Computed values

[r2SCAN+rVV10] bare (100) face of TiN, (1,3-cyclohexadiene)(p-cymene)ruthenium adsorbed on a full inhibitor layer of bis(dimethylamino)dimethylsilane (bound by SiMe2(NMe2)2 → SiC4H12N* + C2H6N*; 1.1 per nm²), less one molecule per cell,, lateral cell area: 1.78 nm²: d_min(H_molecule–Ti_surface) = 2.42 Å, precursor Ru height above the top non-hydrogen atom of the undisturbed layer = 1.4 Å, sum of the Bader net atomic charges over the adsorbed molecule = -0.10 e